r²SCAN+rVV10 predicts that initially bare Mo(100), after adsorbing 1.3 F per nm² (0.79 nm² cell) (remark: a rebuilt layer, which a real surface needn't reach; r2SCAN+rVV10's magnetism here may be an artefact) has a no. of broken back bonds (whole cell) of 2.
HSE gives a Ge dangling bond (backed by three Ge) with added F near the interface of SiO2 on Ge(001) (0.7 Å into the Ge from interface 1) (remark: one site in one model) a spin-only total magnetic moment of the supercell, charge state 0 of 0.00 Bohr magnetons, a closest-neighbor bond length of the F atom, to Ge, charge state 0 of 1.744 Å and an atomic charge of F in the intrinsic atomic orbital basis, charge state 0 of -0.51 e.